Simulation summary

Crystal  System  Method  Remark  Change in outward dipole moment per cell from the initial surface to the transition state [e Å]  Charge q on the reacting Ge at the TS geometry by Hirshfeld partitioning [e]  Charge q on the reacting Si at the TS geometry by Hirshfeld partitioning [e]  Charge q on the reacting F at the TS geometry by Hirshfeld partitioning [e]  Charge q on the reacting H at the TS geometry by Hirshfeld partitioning [e]  Change in outward dipole moment per cell from the initial surface to the adsorbed products [e Å]
dimerized Si$_{0.5}$Ge$_{0.5}$(100)-(2×1) with all dimer atoms singly capped by fluorine  etch step (*Ge)(*Si)(*SiF)GeF + HF(g) → (*Ge)(*Si)GeF2 + *SiHF (HF breaking the Ge-Si dimer bond), at the Ge that starts bonded to F at 1.75, Si at 2.40, Si at 2.47 and Ge at 2.44 Å, whose 2.47 Å bond breaks, 1.22 nm² cell  r²SCAN+rVV10  one random arrangement of the alloy  0.15  0.28  0.14  -0.09  0.11  0.07